DFT results

amorphous InGaZnO4 (cooled at 270 K/ps), Zn atom (neighbours O at 1.97, 1.99, 2.08, 2.11 and 2.27 Å; H at 1.83 Å; nearest metal Zn at 3.12 Å; 1.83 Å from the defect) at interstitial H (charge 0; as H on metal; nearest metals Zn at 1.8 Å, Ga at 2.0 Å, Zn at 2.7 Å, In at 3.1 Å and Ga at 3.1 Å); r2SCAN meta-GGA (remark: a learned potential made the glass; the structure isn't a minimum in HSE06; the isotropic part lacks core polarization; this form is never the stable one in HSE06); isotropic value of the ⁶⁷Zn hyperfine A tensor -49.7 MHz; smallest-magnitude principal value of the ⁶⁷Zn hyperfine tensor -36.5 MHz; intermediate-magnitude principal value of the ⁶⁷Zn hyperfine tensor -49.0 MHz; principal ⁶⁷Zn hyperfine coupling constant of largest magnitude -63.5 MHz
amorphous Ga-Zn-O with Ga:Zn = 1:5, Zn atom (neighbours O at 1.99, 2.04, 2.09, 2.11 and 2.15 Å; nearest metal Zn at 3.01 Å; 3.95 Å from the defect) at interstitial H (charge 0; as H on metal; nearest metals Zn at 1.8 Å, Zn at 1.8 Å, Zn at 2.6 Å, Zn at 2.7 Å and Zn at 3.1 Å); LAK on r²SCAN geometries (remark: a learned potential made the glass; the structure isn't a minimum in HSE06; the isotropic part lacks core polarization; this form is never the stable one in HSE06); isotropic value of the ⁶⁷Zn hyperfine A tensor -10.9 MHz; smallest-magnitude principal value of the ⁶⁷Zn hyperfine tensor -8.7 MHz; intermediate-magnitude principal value of the ⁶⁷Zn hyperfine tensor -10.1 MHz; principal ⁶⁷Zn hyperfine coupling constant of largest magnitude -14.0 MHz
a-InGaZnO (In:Ga:Zn = 1:3:6), Zn atom (neighbours O at 1.90, 2.00 and 2.00 Å; nearest metal Zn at 2.84 Å; 1.88 Å from the defect) at an O vacancy (charge +1; the missing O was bonded to 1 Ga and 3 Zn; nearest metals Zn at 1.7 Å, Zn at 1.9 Å, Zn at 2.2 Å, Zn at 2.9 Å and Ga at 2.9 Å); HSE06 on r²SCAN geometries (remark: not checked against measurements; a learned potential made the glass; the isotropic part lacks core polarization; this form is never the stable one in HSE06); isotropic value of the ⁶⁷Zn hyperfine A tensor 109 MHz; smallest-magnitude principal value of the ⁶⁷Zn hyperfine tensor 102 MHz; intermediate-magnitude principal value of the ⁶⁷Zn hyperfine tensor 104 MHz; principal ⁶⁷Zn hyperfine coupling constant of largest magnitude 121 MHz